Simulation summary

According to r2SCAN, AgRuSrP (P4/nmm) has an ε″ (interband, 0.5 eV) of 27, an ε″ (interband, 0.75 eV) of 27, an ε″ (interband, 1 eV) of 19, an ε″ (interband, 1.25 eV) of 16, an ε″ (interband, 1.5 eV) of 12 and an ε″ (interband, 2 eV) of 12. At the r2SCAN level, Zr2Mg (I4/mmm) shows an ε″ (interband, 3 eV) of 18 and an ε″ (interband, 5 eV) of 7.8. According to r2SCAN, SnPd5Mg6 (Immm) has an ε″ (interband, 3 eV) of 7.2 and an ε″ (interband, 5 eV) of 4.1. At the r2SCAN level, α-Sr2GeN2 shows an ε″ (interband, 0.5 eV) of 21, an ε″ (interband, 0.75 eV) of 7.0, an ε″ (interband, 1 eV) of 2.4, an ε″ (interband, 1.25 eV) of 0.82, an ε″ (interband, 1.5 eV) of 0.70 and an ε″ (interband, 2 eV) of 2.2. At the r2SCAN level, Al3PtMg3Ge2 (P-62m) shows an ε″ (interband, 0.5 eV) of 2.9, an ε″ (interband, 0.75 eV) of 13, an ε″ (interband, 1 eV) of 17, an ε″ (interband, 1.25 eV) of 12, an ε″ (interband, 1.5 eV) of 20 and an ε″ (interband, 2 eV) of 29. According to r2SCAN, Zn6IrRu (Pmm2) has an ε″ (interband, 0.5 eV) of 43, an ε″ (interband, 0.75 eV) of 48, an ε″ (interband, 1 eV) of 37, an ε″ (interband, 1.25 eV) of 31, an ε″ (interband, 1.5 eV) of 23 and an ε″ (interband, 2 eV) of 23. According to r2SCAN, CaAl2Ge2 (P-3m1) has an ε″ (interband, 0.5 eV) of 0.57, an ε″ (interband, 0.75 eV) of 0.18, an ε″ (interband, 1 eV) of 0.39, an ε″ (interband, 1.25 eV) of 0.54, an ε″ (interband, 1.5 eV) of 1.9 and an ε″ (interband, 2 eV) of 7.6. According to r2SCAN, AlAuTb (Pnma) has an ε″ (interband, 3 eV) of 8.7 and an ε″ (interband, 5 eV) of 8.4. At the r2SCAN level, Ga3Pd4Ca2Si (P-4m2) shows an ε″ (interband, 0.5 eV) of 95, an ε″ (interband, 0.75 eV) of 55, an ε″ (interband, 1 eV) of 37, an ε″ (interband, 1.25 eV) of 32, an ε″ (interband, 1.5 eV) of 23 and an ε″ (interband, 2 eV) of 13. At the r2SCAN level, B2 CaCd (Pm-3m) shows an ε″ (interband, 3 eV) of 5.5 and an ε″ (interband, 5 eV) of 2.5. According to r²SCAN+rVV10, Na2CsTe2 (P21/m) has an ε″ (interband, 0.5 eV) of 0.06, an ε″ (interband, 0.75 eV) of 0.08, an ε″ (interband, 1 eV) of 0.08, an ε″ (interband, 1.25 eV) of 0.09, an ε″ (interband, 1.5 eV) of 0.09 and an ε″ (interband, 2 eV) of 0.20. According to r2SCAN, InGa4 (Fmmm) has an ε″ (interband, 0.5 eV) of 153, an ε″ (interband, 0.75 eV) of 69, an ε″ (interband, 1 eV) of 58, an ε″ (interband, 1.25 eV) of 57, an ε″ (interband, 1.5 eV) of 45 and an ε″ (interband, 2 eV) of 19. At the r2SCAN level, Ca2Cu4Sn3Ge (P-4m2) shows an ε″ (interband, 0.5 eV) of 51, an ε″ (interband, 0.75 eV) of 35, an ε″ (interband, 1 eV) of 22, an ε″ (interband, 1.25 eV) of 26, an ε″ (interband, 1.5 eV) of 14 and an ε″ (interband, 2 eV) of 7.2. According to r2SCAN, Ga2IrRuLa (I-4m2) has an ε″ (interband, 0.5 eV) of 60, an ε″ (interband, 0.75 eV) of 55, an ε″ (interband, 1 eV) of 32, an ε″ (interband, 1.25 eV) of 30, an ε″ (interband, 1.5 eV) of 29 and an ε″ (interband, 2 eV) of 21. At the r2SCAN level, Sn2InPd8 (C2/m) shows an ε″ (interband, 0.5 eV) of 78, an ε″ (interband, 0.75 eV) of 30, an ε″ (interband, 1 eV) of 22, an ε″ (interband, 1.25 eV) of 17, an ε″ (interband, 1.5 eV) of 15 and an ε″ (interband, 2 eV) of 14. At the r2SCAN level, AgMgSrBa (F-43m) shows an ε″ (interband, 3 eV) of 6.2 and an ε″ (interband, 5 eV) of 2.5.